First-principles data

Cu3Au-type Pt3Ti, substitutional Y on the Pt site, substituted fraction x = 1/24 by TM → near-Fermi-level density of states (DOS, window half-width ≈ 0.4 eV) 0.686 states/eV per atom
GaIrTiZn (110) surface [F-43m], t_film = 10.8 Å by DFT-r2SCAN → E_vac − E_F 4.5 eV
SrIrZn2 [R3m] by r²SCAN+SOC (remark: doubtful) → near-Fermi-level density of states (DOS, window half-width ≈ 0.4 eV) 0.461 states/eV per atom
1T-Te2Zr [P-3m1] by vdW-DF-cx → near-Fermi-level density of states (DOS, window half-width ≈ 0.4 eV) 0.306 states/eV per atom
NaAlPo2 [I4/mcm], (101) surface, 8.0 Å film by DFT-HSE06 → EA 3.3 eV
Ca2I6Pb [P-31m], ultrathin sheet, 2L by HSE06+D3 → EA 2.8 eV
SZr2 [P-3m1], substitutional Se on the S site, substituted fraction x = 1/9 by GFN1-xTB (tight binding) → near-Fermi-level density of states (DOS, window half-width ≈ 0.4 eV) 4.131 states/eV per atom
Ge2Pd2Pt [Cmc21] by DFT-PBEsol → near-Fermi-level density of states (DOS, window half-width ≈ 0.2 eV) 0.354 states/eV per atom, isotropic shear modulus μ (Hill approximation) 37.06 GPa, Hill-averaged Young's modulus 103.3 GPa, Poisson's ratio from the Hill-averaged bulk and shear moduli 0.394, polycrystalline longitudinal sound velocity 4.233 km s⁻¹, isotropic aggregate V_S 1.770 km s⁻¹
BaRhIrSn2 [P4/nmm], neutral Sn-on-Rh antisite, 30-atom cell by DFT-r2SCAN → mean outward relaxation of the nearest neighbours around the defect 0.166 Å, displacement d_max of the most displaced host atom 0.170 Å
Ca3Cu2Sb2Sr [P-4m2] by SevenNet-l3i5+D3(BJ) (machine-learned potential) → volume per atom 26 A^3/atom
MoPd4 [I4/m], neutral vacant Pd site, supercell of 30 atoms by DFT-PBEsol → near-Fermi-level density of states (DOS, window half-width ≈ 0.4 eV) 0.791 states/eV per atom
HfNbZr3 (010) surface [P-1], t_film = 21.0 Å by DFT-r2SCAN → calculated band-gap energy 0.0 eV
Cu9NiPt2 [P-3m1] by EAM (force field) → single-crystal elastic constant C44 50.52 GPa, Poisson's ratio from the Hill-averaged bulk and shear moduli 0.334, polycrystalline longitudinal sound velocity 4.380 km s⁻¹, isotropic aggregate V_S 2.186 km s⁻¹, elastic Debye temperature θ_D 322.2 K
Ca2Fe2P2CN [Imma] by rev-vdW-DF2 → total magnetic moment per atom 0.3 Bohr magnetons per atom
As2BaIrRu, (100)-oriented film, thickness ~8 Å, Cu replacing the outermost Ru atoms by DFT-PBEsol → average nearest-neighbor distance 2.541 Å, distance between the outermost atomic planes 7.094 Å, distance from a substituent to the closest unsubstituted atom of the slab 2.324 Å
InZn3 (010) surface [Cmcm], t_film = 12.6 Å by v2-sregTM → E_vac − E_F 4.2 eV
Ag14GaGe [Amm2], neutral vacant Ag site (site 3 of 7), supercell of 32 atoms by DFT-HSE06 → near-Fermi-level density of states (DOS, window half-width ≈ 0.4 eV) 0.256 states/eV per atom
Co5IrRu4 [P3m1], substitutional Cu on the Co site (site 1 of 5), 20% Cu doping by BEEF-vdW → near-Fermi-level density of states (DOS, window half-width ≈ 0.4 eV) 1.021 states/eV per atom, DOS spin polarization near E_F -28.33 %, cell spin magnetic moment 6.453 μB, largest single-site spin moment (m_max) 1.722 μB
Bi2O2Te [I4/mmm], substitutional In on the Bi site, 10% In doping by DFT-PBEsol → near-Fermi-level density of states (DOS, window half-width ≈ 0.4 eV) 0.086 states/eV per atom
AlCuTe2 [I-42d], substitutional Hf on the Al site, 25% Hf doping by HISS (remark: doubtful) → calculated largest gap near E_F 0.988 eV; vs expt.: undoped AlCuTe2 (I-42d): band gap 2.06 eV
Ca6TaO8 [I4/mmm], P substituting for O (6-fold site), 1 in 16 by HISS → near-Fermi-level density of states (DOS, window half-width ≈ 0.4 eV) 0.240 states/eV per atom
Ca2Cu2Ga (100) surface [Immm], t_film = 8.5 Å by DFT-PBEsol → E_vac − E_F 3.2 eV
GaSc2Zn [P4/mmm], substitutional Pb on the Ga site, substituted fraction x = 1/8 by DFT (LDA) (remark: doubtful: it includes the strain energy of another functional's geometry) → substitution energy E_sub 0.6 eV
Bi2Sb4Se3Te6 [P1], As substituting for Se (next to 1 Bi and 5 Sb), 1 in 6 by r²SCAN+D3(BJ) → length of lattice vector a 4.203 Å, b 10.44 Å, lattice parameter c 11.17 Å, ⟨d⟩ from the doped site to its 6 NNs 2.948 Å, relative change in mean atomic volume -1.470 %
LuNi, (010)-oriented film, thickness ~8 Å, La replacing the outermost Lu atoms by DFT-PBEsol → average nearest-neighbor distance 2.559 Å, distance between the outermost atomic planes 6.559 Å, distance from a substituent to the closest unsubstituted atom of the slab 2.756 Å
FrCu3S2 [P-3m1], neutral Cu interstitial, 36-atom cell by DFT-PBEsol (remark: doubtful) → cell spin magnetic moment 0.333 μB, largest single-site spin moment (m_max) 0.042 μB
Ti2Mo2S7Te [P3m1], neutral Mo-on-Ti antisite (6-fold site), 36-atom cell by r²SCAN+D3(BJ) (remark: doubtful) → cell spin magnetic moment 3.545 μB, largest single-site spin moment (m_max) 0.520 μB
Co4Pd (11-20) surface [R-3m], t_film = 7.6 Å by DFT-r2SCAN → E_vac − E_F 4.4 eV
Cl2LiRb [Cmcm], neutral Cl-on-Li antisite defect, supercell of 48 atoms by DFT-r2SCAN → mean outward relaxation of the nearest neighbours around the defect 0.213 Å, displacement d_max of the most displaced host atom 0.416 Å
TaCuAl6 [P4/mmm], neutral Cu vacancy, 32-atom cell by DFT-HSE06 → near-Fermi-level density of states (DOS, window half-width ≈ 0.4 eV) 0.426 states/eV per atom
AgCoCuNi [Pmm2], substitutional Cd on the Ag site, substituted fraction x = 1/8 by DFT-PBEsol → substitution energy E_sub -0.3 eV
L12 PtNi3 [Pm-3m] by r²SCAN+rVV10 → near-Fermi-level density of states (DOS, window half-width ≈ 0.4 eV) 1.139 states/eV per atom, DOS spin polarization near E_F -72.09 %, largest single-site spin moment (m_max) 0.882 μB